Crystal  Symmetry  Case  Functional  Calculated bandgap [eV]
IF3 (iodine trifluoride)  Cmc21  -  GW (G₀W₀@PBE)  4.8
ordered W0.8Mo0.2C  Cm  -3% uniaxial strain along [010], other dimensions held  LDA  0.0